First-principles data

formula & space group & system & functional & remark & result \\
\hline
β-MoSi2 & P6222 & Re substituting for Si, 1 in 18 & AM05 & doubtful: it includes the strain energy of another functional's geometry & substitution energy 3.42 eV \\
Cu3Au-type PtNi$_{3}$ (1 1 1) & - & 4.2 Å slab & DFT-LDA & - & surface energy 2.31 J/m² \\
Y$_{3}$Pd$_{2}$Mg & P4/mmm & - & r²SCAN & - & volume 23.6 Å³ per atom \\
NaMg$_{2}$AlS$_{4}$ & I$\bar{4}$2m & - & HSE & - & electron effective mass 0.28 electron masses \\
Ta$_{8}$Nb$_{5}$ & P$\bar{1}$ & neutral antisite tantalum on the niobium sublattice (Ta$_{Nb}$) (site 3 of 3), supercell of 26 atoms & GGA-PBEsol & - & density of states within about 0.4 eV of the Fermi level 1.299 states/eV per atom \\
Hf$_{4}$ZrC$_{5}$ (1 1 0) & I4/m & 15.5 Å slab & r²SCAN & - & work function 3.82 eV \\
TiHfZr$_{7}$ & P$\bar{6}$m2 & - & PET-OMAD-S (machine-learned potential) & - & transverse speed of sound in a polycrystal 2.261 km/s; elastic Debye temperature 271.6 K \\
ZnSeF & C2 & - & GGA-PBEsol & - & volume 20.8 Å³ per atom \\
WRu$_{2}$Zn (1 1 0) & Fm$\bar{3}$m & 6.4 Å slab & GGA-PBEsol & doubtful & density of states within about 0.2 eV of the Fermi level 0.890 states/eV per atom \\
Ba2Pd4AuGe3 & P-4m2 & Hg substituting for Au, 1 in 4 & HSE & - & density of states within about 0.4 eV of the Fermi level 0.412 states/eV per atom \\
Rh3Sn7 & Im-3m & - & GGA-PBEsol & - & density of states within about 0.4 eV of the Fermi level 0.387 states/eV per atom \\
Ca$_{2}$Pd$_{6}$Sb (1 0 0) & C2/m & 14.2 Å slab & HSE & - & calculated band gap 0.00 eV \\
Mg4Rh3Ni & R-3m & neutral Rh-on-Ni antisite, 32-atom cell, from the pure elements & r²SCAN+rVV10 & - & formation energy -0.52 eV \\
triple perovskite Ba$_{3}$CoTa$_{2}$O$_{9}$ & - & tin on the tantalum site (Sn$_{Ta}$), on 1 of 4 sublattice sites & r²SCAN & doubtful: two programs disagree under PBEsol & net spin moment of the cell 7 μB \\
SrNbIr & P4/nmm & - & r²SCAN+D3(BJ) & - & calculated band gap 0.00 eV \\
HfZr$_{2}$S$_{6}$ & R$\bar{3}$ & two-dimensional structure, 1 layer thick & N12-SX & - & electron affinity 4.87 eV \\